Calculated properties

Formula & System & Theory & Remark & ΔE$_{B}$(Hf 4f7/2) relative to the substrate line [eV] & Initial-state contribution to the Hf 4f7/2 core-level shift relative to the substrate peak [eV] & Final-state term of ΔE$_{B}$(Hf 4f7/2) relative to the substrate peak [eV] \\
\hline
bare monoclinic HfO2(-111) & surface Hf atom (bonded to 6 O, and to P of the adsorbate; 1.1 Å below the adsorbate-free surface's top heavy atom) beside intact adsorbed PH3, coverage 0.76 per nm² & r²SCAN ΔSCF on r²SCAN+rVV10 geometries & its lab check passed, but had no case like this; less sure for a transition metal in a compound & 0.20 & 0.17 & 0.03 \\